First-principles data

| crystal | space group | expt. | method | formation energy from the elements [eV atom⁻¹] |
|---|---|---|---|---|
| orthorhombic AuGaSr | #44 | - | r²SCAN+rVV10 | -0.71 |
| triclinic Al11NO15 | #1 | - | r²SCAN+rVV10 | -3.18 |
| orthorhombic GdRu2Si | #63 | - | r2SCAN meta-GGA | -0.51 |
| Mg2CdZnSe4 | I-42m | - | r²SCAN+rVV10 | -1.11 |
| monoclinic HfSSe2 | #11 | - | r²SCAN+D4 | -1.27 |
| triclinic ordered BeSn0.125Si0.875As0.5P1.5 | #1 | - | HSE06 hybrid DFT | -0.39 |
| orthorhombic Nb4O5 | #65 | - | r2SCAN meta-GGA | -2.40 |
| orthorhombic GaLuMgS4 | #74 | - | r2SCAN meta-GGA | -1.50 |
| orthorhombic PbRh5Sb3 | #63 | - | r2SCAN meta-GGA | -0.29 |
| skutterudite RuSb3 | - | - | r2SCAN meta-GGA | -0.15 |
| Sc4IrIn3 | P4/mmm | - | r²SCAN+rVV10 | -0.70 |
| cubic NTi3Zn2 | #213 | - | r2SCAN meta-GGA | -0.84 |
| orthorhombic O4Sr2Th | #55 | - | r2SCAN meta-GGA | -3.47 |
| trigonal K2O3Se | #147 | K2O3Se (phase not stated): formation enthalpy = -979.5 kJ/mol (298 K) | r²SCAN+rVV10 | -1.65 |
| orthorhombic As4Ca3Ni4 | #71 | - | r2SCAN meta-GGA | -0.83 |
| hexagonal gallium(II) telluride | - | GaTe (C2/m): formation enthalpy = -78.8 kJ/mol (298 K, calorimetry) | rev-vdW-DF2 | -0.32 |